a-InGaZnO₄ at a low density of 5.53 g/cm³, O atom (bonded to 1 In, 1 Ga and 2 Zn; 3.76 Å from the defect) at an O vacancy holding one H (charge +1; as H on metal; the missing O was bonded to 1 Ga and 2 Zn; nearest metals Ga at 1.7 Å, Zn at 2.0 Å, Ga at 3.0 Å, Zn at 3.1 Å and Ga at 3.7 Å) / LAK on r2SCAN geometries (remark: such values missed their lab check; a learned potential made the glass) / electric quadrupole coupling constant C_Q of the O-17 nucleus: 1.99 MHz